AuSc$_{5}$ (C2/m, monoclinic) | r2SCAN+D3(BJ) | E$_{f}$ -0.27 eV/atom
AlGaTeSSe (P1, triclinic) | r2SCAN+D3(BJ) | E$_{f}$ -0.76 eV/atom
CuNiZrSi$_{2}$ (I-4m2, tetragonal) | DFT-LDA (remark: doubtful: it includes the strain energy of another functional's geometry) | E$_{f}$ -0.74 eV/atom
NbVW (Imma) | HSE06 hybrid DFT | E$_{f}$ -0.11 eV/atom
IrRbSe$_{2}$ (P-3m1, trigonal) | PET-OMat-S (machine-learned potential) | E$_{f}$ -0.59 eV/atom
CuGeP$_{2}$ (I-42d, tetragonal) | HSE06 hybrid DFT | E$_{f}$ -0.01 eV/atom
Y3CuO6 (P-1) | r2SCAN meta-GGA | E$_{f}$ -3.08 eV/atom
Ta$_{2}$LuYO$_{8}$ (C2, monoclinic) | r2SCAN meta-GGA | E$_{f}$ -3.54 eV/atom
Pb$_{3}$HgSTe$_{3}$ (R3m, rhombohedral) | r2SCAN+rVV10 | E$_{f}$ -0.24 eV/atom
Ag2ZnGeS3Te (Cm) | HSE06 hybrid DFT | E$_{f}$ -0.39 eV/atom
Mn$_{2}$LiIO$_{6}$ (R3, rhombohedral) | DFT-LDA (remark: doubtful: it includes the strain energy of another functional's geometry) | E$_{f}$ -1.50 eV/atom
PtMoW$_{2}$ (Pmmm, orthorhombic) | DFT (PBEsol) | E$_{f}$ 0.07 eV/atom
scheelite-type WBaO$_{4}$ | rMS-RPBEl | E$_{f}$ -2.50 eV/atom; vs measured: formation enthalpy = -1703 kJ/mol (298 K)
Cr$_{4}$TaTi (F-43m, cubic) | DFT (PBEsol) | E$_{f}$ -0.14 eV/atom
HfZr3Ta4N4 (I4mm) | MACE-MPA-0 (machine-learned potential) | E$_{f}$ -1.17 eV/atom
Zn2SiO4 (I-42m) | r2SCAN meta-GGA | E$_{f}$ -2.23 eV/atom; vs measured: Zn2SiO4 (R-3): formation enthalpy = -1636.7 kJ/mol (298 K)
GaLiTe$_{2}$ (R-3m, rhombohedral) | DFT (PBEsol) | E$_{f}$ -0.45 eV/atom
InAgSSe (Cc, monoclinic) | DFT (PBEsol) | E$_{f}$ -0.40 eV/atom
AlGaAu$_{2}$O$_{4}$ (Pnnm, orthorhombic) | optB88-vdW (remark: doubtful: it includes the strain energy of another functional's geometry) | E$_{f}$ -1.71 eV/atom
PtPdH$_{6}$ (R-3, rhombohedral) | DFT-LDA (remark: doubtful: it includes the strain energy of another functional's geometry) | E$_{f}$ -0.06 eV/atom
SnAlCuTe$_{4}$ (I-4, tetragonal) | BLYP (remark: doubtful: it includes the strain energy of another functional's geometry) | E$_{f}$ -0.30 eV/atom
ZnBaO$_{2}$ (P3$_{1}$21, trigonal) | BEEF-vdW | E$_{f}$ -2.13 eV/atom
Ga$_{4}$InAs$_{5}$ (Imm2, orthorhombic) | PET-MAD-S 1.6 (machine-learned potential) | E$_{f}$ -0.42 eV/atom
In$_{4}$HgSb$_{4}$S (R3m, rhombohedral) | AM05 | E$_{f}$ -0.16 eV/atom